DFT results

| compound | space group | theory | mean atomic volume [Å3/atom] |
|---|---|---|---|
| BiTl | #11 | r2SCAN+rVV10 | 31.0 |
| Mg4Al2Te7 | P21 | r2SCAN | 33.5 |
| Zn4Ge3Se10 | #122 | r2SCAN+rVV10 | 24.3 |
| CuLiAs2 | #33 | HSE06 | 17.7 |
| Ge2WN4 | #194 | r2SCAN | 11.5 |
| InSbS3 | #62 | r2SCAN+rVV10 | 23.7 |
| Sr3Mg6Si5 | P63/m | r2SCAN | 23.4 |
| BaGeSe2 | #9 | r2SCAN+rVV10 | 29.5 |
| MgSb | Pbca | r2SCAN+rVV10 | 28.2 |
| Zn12MgBa | #226 | r2SCAN | 16.6 |
| CdAu2SnS4 | P-42c | r2SCAN | 25.7 |
| CaY3C6 | R3c | r2SCAN | 14.3 |